When a surface O atom (bonded to H and Zn, and to Si of the adsorbate; 0.6 Å above the adsorbate-free surface's top heavy atom) beside intact adsorbed trisilylamine on ZnO(0001) (wurtzite, hydroxylated, 5.6 bridging OH/nm²) (coverage 0.92 per nm²) is calculated with r2SCAN ΔSCF on r2SCAN+rVV10 geometries (remark: its lab check passed, but had no case like this; the slab has an unscreened polarization field; the slab's own field lowers the top's lines by roughly 0.2 eV against the substrate's; at best metastable, as a reacted form is lower; a bond of the surface opens), the O 1s core ionization energy (relative to the vacuum level of the surface with no adsorbate, calibrated using one experimental peak) is 535.50 eV, the oxygen 1s core-electron binding energy shift (ΔCEBE) from the same level in the substrate is 2.23 eV and the O 1s initial-state shift vs. the substrate line is 1.02 eV.

We ran PBEsol ΔSCF on r2SCAN+rVV10 geometries on a surface O atom (bonded to 2 Hf, and to Ir of the adsorbate; 0.7 Å below the adsorbate-free surface's top heavy atom) beside the adsorbed product of the step O-H* + Ir(acac)3 → O-Ir(acac)2* + Hacac on hydroxylated (-111) face of monoclinic-phase HfO₂ bearing 2.3 terminal and 2.3 bridging OH groups per square nanometer (coverage 0.76 per nm²) (remark: its lab check passed, but had no case like this; the product may have lower forms) and found that its O 1s core ionization energy (relative to the vacuum level of the surface with no adsorbate, calibrated using one experimental peak) is 535.09 eV and its oxygen 1s core-electron binding energy shift (ΔCEBE) from the same level in the substrate is -0.26 eV.

We ran PBEsol ΔSCF on r2SCAN+rVV10 geometries on a surface O atom (bonded to 3 In, and to Hf of the adsorbate; 0.4 Å below the adsorbate-free surface's top heavy atom) beside intact adsorbed Hf(NMe2)4 on C-type (bixbyite) In₂O₃(111) without adsorbates (coverage 0.56 per nm²) (remark: its lab check passed, but had no case like this) and found that its O 1s core ionization energy (relative to the vacuum level of the surface with no adsorbate, calibrated using one experimental peak) is 535.26 eV and its oxygen 1s core-electron binding energy shift (ΔCEBE) from the same level in the substrate is 0.16 eV.

When an O atom (in C2HF3O2; bonded to H and C; donating an H bond to O) of reacted CF3COOH (turned into C3H4F3O2 (with CH3 from the slab, on Si)) on amorphous SiO₂ slab with 2.1 –OSiMe3/nm² and 2.1 OH/nm² on its surface (coverage 0.69 per nm²) is calculated with PBEsol ΔSCF on r2SCAN+rVV10 geometries (remark: its lab check passed, but had no case like this; one small patch, and a learned potential made the glass; the surface is metastable, as it has a lower form; other products may be lower), the O 1s core ionization energy (relative to the vacuum level of the surface with no adsorbate, calibrated using one experimental peak) is 537.87 eV and the oxygen 1s core-electron binding energy shift (ΔCEBE) from the same level in the substrate is 0.33 eV.

When a surface O atom (bonded to H and 2 Ti; 1.3 Å below the adsorbate-free surface's top heavy atom) beside intact adsorbed Si(nPr)Cl3 on hydroxylated anatase TiO₂ (001) facet with 4.7 singly coordinated OH groups per nm² (coverage 0.78 per nm²) is calculated with PBEsol ΔSCF on r2SCAN+rVV10 geometries (remark: its lab check passed, but had no case like this; the real surface's full reconstruction is left out), the O 1s core ionization energy (relative to the vacuum level of the surface with no adsorbate, calibrated using one experimental peak) is 536.85 eV and the oxygen 1s core-electron binding energy shift (ΔCEBE) from the same level in the substrate is 1.17 eV.

We ran PBEsol ΔSCF on r2SCAN+rVV10 geometries on a surface O atom (bonded to 3 Al, and to Ga of the adsorbate; 0.5 Å below the adsorbate-free surface's top heavy atom) beside reacted GaMe3 (split into C2H6Ga (on O) and CH3 (on Al)) on bare, unpassivated amorphous Al₂O₃ (coverage 0.90 per nm²) (remark: its lab check passed, but had no case like this; one small patch, and a learned potential made the glass; other products may be lower) and found that its O 1s core ionization energy (relative to the vacuum level of the surface with no adsorbate, calibrated using one experimental peak) is 536.63 eV and its oxygen 1s core-electron binding energy shift (ΔCEBE) from the same level in the substrate is -0.26 eV.

When a surface O atom (bonded to 2 Zr, and to Hf of the adsorbate; 0.7 Å below the adsorbate-free surface's top heavy atom) beside the adsorbed product of the step O-Hf(C5H5)(NMe2)2* + H2O → O-Hf(C5H5)(NMe2)(OH)* + HNMe2 (earlier: HfCp(NMe2)3 binds at O-H and loses NMe2 as HNMe2) on hydroxylated (001) surface of monoclinic ZrO₂ with 7.5 bridging OH groups per nm² (coverage 0.93 per nm²) is calculated with HSE06 ΔSCF on r2SCAN+rVV10 geometries (remark: its lab check passed, but had no case like this; the product may have lower forms), the O 1s core ionization energy (relative to the vacuum level of the surface with no adsorbate, calibrated using one experimental peak) is 534.63 eV and the oxygen 1s core-electron binding energy shift (ΔCEBE) from the same level in the substrate is -0.42 eV.

We ran PBEsol ΔSCF on r2SCAN+rVV10 geometries on an O atom (bonded to H and O) of intact adsorbed H2O2 on clean Si₀.₅Ge₀.₅(100)-p(2×2) with buckled dimers (coverage 0.82 per nm²) (remark: one random arrangement of the alloy; at best metastable, as a reacted form is lower; less sure, as electrons probably drifted into a level that the hole pulls down) and found that its O 1s core ionization energy (relative to the vacuum level of the surface with no adsorbate, calibrated using one experimental peak) is 537.04 eV.

We ran RPBE ΔSCF on r2SCAN+rVV10 geometries on an O atom (bonded to H and C, and to Pt of the surface) of intact adsorbed iPrOH on adsorbate-free Pt(111) (coverage 0.94 per nm²) and found that its O 1s core-level binding energy relative to EF (calibrated against one experimental peak) is 532.16 eV.

When a surface O atom (bonded to 3 La, and to Al of the adsorbate; 0.7 Å below the adsorbate-free surface's top heavy atom) beside the adsorbed product of the step O-H* + AlMe2Cl → O-AlMeCl* + CH4 on hydroxylated hexagonal La₂O₃(0001) (10.0 OH/nm²) (coverage 0.83 per nm²) is calculated with HSE06 ΔSCF on r2SCAN+rVV10 geometries (remark: its lab check passed, but had no case like this; one of several forms of this termination; the surface is metastable, as it has a lower form; the product may have lower forms; a little less sure, as it converged slowly), the O 1s core ionization energy (relative to the vacuum level of the surface with no adsorbate, calibrated using one experimental peak) is 532.86 eV.

We ran RPBE ΔSCF on r2SCAN+rVV10 geometries on a surface O atom (bonded to 3 Mo, and to Hf of the adsorbate; 0.2 Å above the adsorbate-free surface's top heavy atom; one of 2 alike) beside reacted Hf(NEt2)4 (split into C12H30HfN3 (on O) and C4H10N (on Mo)) on Mo(110)-(2×1)-O (θ = 1/2, 3-fold hollow sites) (coverage 0.55 per nm²) (remark: its lab check passed, but had no case like this; other products may be lower) and found that its O 1s core-level binding energy relative to EF (calibrated against one experimental peak) is 530.43 eV.